Task: estimate the rev-vdW-DF2 result for Al(CH3)F adsorbed on Pt(111) (remark: a bond is so stretched that an adsorbate may be little more than its pieces; some starts fell apart, so it may be short-lived).
Answer: shortest bond from adsorbate Al to surface Pt 2.39 Å, shortest bond from adsorbate C to surface Pt 2.11 Å, C-H bond length within the adsorbate 1.10 Å and Al-F bond length within the adsorbate 1.65 Å